Compound, Space group, Functional, Remark, Ga₂GeO₅–Al₂GeO₅ mixing energy (Pnnm endmembers as reference) [meV/atom]
Al₃GaGe₂O₁₀, "Pnn2, orthorhombic", HSE06, doubtful: it includes the strain energy of another functional's geometry, 1.096